DFT results

When MgZnO₂ in R3m is calculated with PBE, the computed largest gap near EF is 1.712 eV and the computed HOMO-LUMO energy gap ΔEHL is 1.712 eV. Experiment gives Mg0.5Zn0.5O (alloy) a band gap of 4.5 eV (film). When niobium incorporated on the tantalum sublattice in a sheet of tantalum iridium tetratelluride (TaIrTe₄) (25% Nb doping) is calculated with PBEsol, the ionization energy is 4.45 eV. When a (10-10) slab of NbSiC₂ in P6₃mc (t_film = 5.5 Å) is calculated with PBEsol, the density of states within about 0.2 eV of the Fermi energy is 0.475 states/eV per atom. We ran LDA on magnesium incorporated on the lithium sublattice in NiCu₂Li in P4/mmm (1/8 substitution) and found that its substitutional energy is -0.20 eV. When a (010) slab of Pt₂NiCd in C2/m (t_film = 8.3 Å) is calculated with LDA, the surface energy per unit area is 2.12 J m⁻². When arsenic incorporated on the sulfur sublattice (site 1 of 2) in tantalum disulphide (TaS₂) in R-3m (1/16 substitution) is calculated with PBE+D3(BJ), the lattice constant a is 3.334 Å, the c is 35.34 Å, the avg. dopant–NN distance (3 neighbors) is 2.600 Å and the ΔV_atom/V_atom is 0.287 %. We ran r2SCAN+rVV10 on a (010) slab of titanium monosilicide (TiSi) in Cmmm (t_film = 4.2 Å) and found that its surface energy per unit area is 1.28 J m⁻². When a (001) slab of HfTi₂N₃ in Immm (t_film = 9.3 Å) is calculated with PBE, the average nearest-neighbor distance ⟨dNN⟩ is 2.109 Å, the distance between the top and bottom atomic planes of the slab is 7.696 Å and the smallest interatomic separation is 2.039 Å. We ran PBEsol on Nb substituting for Zr (site 2 of 2) in HfZr3O8 in Amm2 (1 in 6) and found that its total magnetic moment per cell is 0.999 μB and its maximum site-projected spin moment is 0.715 μB. We ran HSEsol on TlAsCl₄ in Cmmm and found that its computed electronic band gap is 1.59 eV. We ran rVV10 on IrPd₂NiGe₂ in P2₁/m (remark: doubtful) and found that its density of states within about 0.4 eV of the Fermi energy is 0.395 states/eV per atom. When a neutral vacant fluorine site (next to 3 F, 2 Lu and 1 Y) in YLuF₆ in P2/m (supercell of 32 atoms) is calculated with PBEsol, the average nearest-neighbor outward relaxation at the defect site is -0.050 Å and the maximum host-atom displacement is 0.282 Å. When a (10-10) slab of Nb₂N₃ in P-3m1 (t_film = 7.8 Å) is calculated with r²SCAN, the vacuum work function is 3.73 eV. When Ba4Pt2LiAuAs4 in Imm2 is calculated with PET-MAD-S 1.6 (machine-learned potential), the G_Hill is 30.07 GPa, the isotropic Young's modulus in the Voigt–Reuss–Hill (VRH) scheme is 76.50 GPa, the highest Γ-point phonon frequency of the simulation cell is 414.5 1/cm, the ΔE_mix vs. P-6m2 Ba₂PtAuAs₂ and P-6m2 Ba₂PtLiAs₂ is -3.500 meV/atom, the VRH Poisson's ratio is 0.272 and the aggregate compressional wave velocity VP is 3.566 km/s. When a (001) slab of B20 RuGe in P2₁3 (t_film = 7.2 Å) is calculated with LAK (remark: doubtful: it includes the strain energy of another functional's geometry), the surface energy per unit area is 1.48 J m⁻². When Sn₂S₃Se in Pm is calculated with PET-OMat-S+D3(BJ) (machine-learned potential), the cell volume per atom is 23.5 A^3/atom.